With TASK on r2SCAN geometries, we obtain for heavily Al-doped 4H-SiC (P6_3mc) with 2.78% substitution on the C sublattice (1.3×10²¹ cm⁻³) (periodic neutral impurity centers of 3m symmetry, pseudo-cubic site with a first shell of 4 Si, pristine r2SCAN lattice vectors, non-SOC calculation) (remark: not checked against measurements; another form is close in energy, and other methods may prefer it) an atom-projected weight of Al at the conduction band edge EC of 1.5 % and an energy of the minority-spin conduction band edge relative to the majority-spin edge of 0.034 eV.
With LAK on r2SCAN geometries, we obtain for heavily aluminum-doped 4H-SiC (P6_3mc) with 1.56% carbon-site substitution (7.6×10²⁰ cm⁻³) (neutral impurity under periodic boundary conditions, hexagonal-layer site surrounded by 4 Si, site-symmetry group 3m, cell held at the undoped r2SCAN lattice, without spin-orbit coupling) (remark: not checked against measurements; another form is close in energy, and other methods may prefer it) an atom-projected weight of Al at the conduction band edge EC of 1.5 % and an energy of the minority-spin conduction band edge relative to the majority-spin edge of 0.011 eV.